DFT results

Within HSE06+D3, AgCuHgGeSe4 (I-4) is found to have a calculated E_g (direct) of 0.56 eV, a calculated band gap with SOC of 0.48 eV, a mass per unit volume of 6.62 g cm⁻³ and an E_hull (compound itself excluded from the hull) of 14 meV atom⁻¹.